| compound | symmetry | method | result | lab value |
|---|---|---|---|---|
| triclinic Fe2N | P-1, triclinic | DFT-r2SCAN | d(log moment)/d(log volume) 0.75; incompressibility K 169 GPa | Fe2N (ζ, Pbcn): bulk modulus 162 GPa |
| cubic HfRuIrZn | F-43m, cubic | DFT-r2SCAN | wavelength of the reflectance dip 470 nm; dip reflectance 35 % | - |
| LiGdOSe | P4/nmm | DFT-HSE06 | calculated energy band gap 3.5 eV | - |
| Mg5Zn12Ga2 | C2/m | DFT-r2SCAN | E_f 0.0 eV/atom | - |
| rhombohedral LaMg2Zn2In2 | R-3m, rhombohedral | DFT-r2SCAN | In 5s orbital occupancy per atom 1.4; mean energy of the filled indium 5s states measured from the Fermi level -6.07 eV; In 5p orbital occupancy per atom 3.4; mean energy of the filled indium 5p states measured from the Fermi level -2.23 eV | - |
| orthorhombic Sc7SbS5 | Cmcm, orthorhombic | DFT-r2SCAN | Sc–S nearest-neighbor distance 2.51 Å; Sc–Sb nearest-neighbor distance 2.88 Å | - |
| CrHfTe4 | P2/m | r2SCAN+rVV10 | plasma frequency 3.13 eV; rms electron group velocity at EF 5.47 ×10⁵ m/s; electrical resistivity times electron MFP 29.4 ×10⁻¹⁶ Ω m²; lowest plasma frequency ωp 2.45 eV; largest principal plasma frequency 3.64 eV; resistivity–mean free path product along the best axis 22.2 ×10⁻¹⁶ Ω m² | - |
| Y3IrSn2 | Pnma | DFT-r2SCAN | DOS at EF with SOC 0.45 per eV per atom | - |
| Ta2NbWB4 | Amm2 | DFT-r2SCAN | partial DOS of Ta 5d states at EF per eV and Ta atom 0.42; partial DOS of Nb 4d states at EF per eV and Nb atom 0.44; partial DOS of W 5d states at EF per eV and W atom 0.53; partial DOS of B 2p states at EF per eV and B atom 0.066 | - |
| cubic Ti6Ga2C | Fm-3m, cubic | DFT-r2SCAN | wavelength of the reflectance dip 560 nm; dip reflectance 48 % | - |
| rhombohedral InGeTe | R-3m, rhombohedral | r2SCAN+rVV10 | B/G 1.56; longitudinal sound velocity vL 3.11 km/s; shear sound velocity 1.83 km/s; vm 2.03 km/s; θD 192 K; κph,min 0.38 W/(m·K) | - |
| monoclinic Ta5Al3 | C2/m, monoclinic | DFT-r2SCAN | average interband ε₂ between 800 and 2500 nm 39 | - |
| Cs4OCl2 | C2/m | r2SCAN+rVV10 | hole effective mass along b 1.8 mₑ; hole mass along the a-axis 14 mₑ | - |
| tetragonal Ni2PtGe | I4/mcm, tetragonal | DFT-r2SCAN | width of the hyperbolic frequency range 0.00 eV; average interband ε₂ between 800 and 2500 nm 50 | - |
| HfTa2Cr8Al | P3m1 | DFT-r2SCAN | E_f 0.1 eV/atom | - |
| rhombohedral Sc2MgHf | R-3m, rhombohedral | DFT-r2SCAN | ⟨q_Bader⟩(Sc) 0.84 e; ⟨q_Bader⟩(Mg) -0.57 e; ⟨q_Bader⟩(Hf) -1.12 e | - |